First-principles data

We ran HSE on m-phase Hf0.5Zr0.5O2 (P21/c), Si dopant at 6.25% of cation sites, non-charge-compensated O vacancies at 3.12% of O sites (zero pressure, one Hf15Zr15Si2O62 SQS) (remark: not checked against measurements) and found that its one third of the trace of the static dielectric tensor at fixed strain is 19.0, its tr(ε_∞)/3 is 4.61, its smallest principal static relative permittivity, strain-clamped is 16.1, its intermediate principal clamped static permittivity ε^S is 19.5 and its maximum principal value of the clamped static dielectric tensor (constant strain) is 21.3.